DFT results

r2SCAN on HSE06 geometries predicts that F_O-Ti_Hf in monoclinic hafnium oxide in #14 (charge 0, spin 1/2, on the O site with 3 Hf at a mean 2.08 Å, about C1 symmetry, nucleus: O with 1 Ti at 2.00 Å and 2 Hf at 2.04 to 2.11 Å, 2.0 Å from the atom with the most spin) has a ¹⁷O quadrupolar coupling constant CQ of -0.91 MHz and an integrated spin magnetization in the atom's Voronoi volume of 0.003 electrons.
r2SCAN+rVV10 predicts that the reaction Al(NMe2)2* + F* + HNMe2(g) → Al(NMe2)3* + HF(g) at a top Al atom (originally bonded to 3 F and 3 O) on fluorinated α-phase Al2O3(0001) with 10.2 F per square nanometre (surface: rebuilt, cell area: 1.37 nm²) (remark: not checked against measurements; a state may be metastable; the surface has many rebuilt forms, and lower ones may exist) has a reaction energy of the ligand's uptake of 1.66 eV.
optB88-vdW on rev-vdW-DF2 geometries predicts that an ordered monolayer of the carboxylic acid C5H10O2 (R-COOH → RCOO* + H*, R = butyl, H* on a surface anion) on bare rutile SnO2(110) (4.66 molecules per nm², 2 per cell) (remark: this kind of calculation missed its lab check; sensitive to the slab's thickness; such changes were mostly too negative; not every molecule is bonded to the surface; protons moved, so the layer isn't quite the equation's product) has a coating-induced vacuum level shift without band bending of -2.12 eV.
rev-vdW-DF2 predicts that AlH(CH3)2(a) → Al(CH3)2(a) + H(a) on Al-terminated Al3Ti(110) predosed to a coverage of 8.6 Br atoms/nm² (surface cell area 1.4 nm²) (remark: this method missed its lab check on clean surfaces' barriers; the surface itself rearranges; the layer rearranges into a lower form than its reference; an adsorbed state may be short-lived; the layer has a lower arrangement that the search missed; counts from the reactant's rearranged layer; may include a further rebuilding of the surface; a lower path, on which other bonds change too, may exist) has a forward barrier Ea,fwd, referenced to the adsorbed reactant of 0.40 eV.
transition-state theory on RPBE//r2SCAN+rVV10 gives the etch step (*Ge)3Ge(CH3) + HCl(g) → (*Ge)2GeCl(CH3) + *GeH (HCl breaking the Ge-Ge back bond) on Ge(111), with one H on each top Ge atom (1.25 nm² cell) (remark: r2SCAN+rVV10 missed its lab check on barriers; a lower path may exist) a log10 r (r in s⁻¹ per free site) from the gas phase at 1 Torr, 25 °C of -32.0, a log10 r (r in s⁻¹ per free site) from the gas phase at 1 Torr, 250 °C of -17.1 and a log10 r (r in s⁻¹ per free site) from the gas phase at 1 Torr, 600 °C of -9.0.
r2SCAN+rVV10 predicts that the band of the bend of NH bonded to three Al (2 modes per cell) at the reacting site after the step N-H* + Hf(NEtMe)4 → N-Hf(NEtMe)3* + HNEtMe on AlN(10-10) with 1 ML NH2 atop surface Al and 1 ML H atop surface N (one per site) (cell area 0.9 nm²) (remark: not checked against measurements; noisy force constants; the product may have lower forms) has an absolute IR intensity A per cell (E-field perpendicular to the surface) of 0.3 km/mol.
r2SCAN meta-GGA predicts that the recoil ejection of Cl from the surface of reconstructed amorphous SiO2 with OH, plus 2.8 HCl per nm² (kick along the outward normal to the Cl atom, which has no covalent bonds to the surface and lies 0.25 Å below the highest atom, 1.45 nm² cell at 0 K) (remark: a learned potential made the glass) has a Cl-H distance at its nearest contact with the surface (before the kick) of 1.85 Å and a Bader partial charge on the recoil chlorine atom before it is kicked of -0.70 e.
r2SCAN+rVV10 with PBEsol's Born charges and ε∞ gives Bi/K co-doped perovskite BaTiO3 (1 Bi_Ba + 1 K_Ba per 8 f.u.) (Cm symmetry, lowest in energy of the configurations tested, zero-stress cell, axes apc ≤ bpc ≤ cpc, single domain at constant strain and 0 K) (remark: this method missed its lab check; functionals give different space groups; the cell is polar, so this may be a frozen ferroelectric's response) a differential permittivity along b averaged over fields from −1 to +1 MV/cm of 134, a polarisation response to a 1 MV/cm field along b, in the less polarisable sense of 10.28 μC cm⁻², an energy storage density at 1 MV/cm along b, in the stiffer direction of 3.93 J/cm³, an electric-field-induced polarisation under 1 MV/cm in the more polarisable sense of the b axis of 13.28 μC cm⁻² and a Wst (1 MV/cm, E ∥ b, softer sense) of 4.21 J/cm³.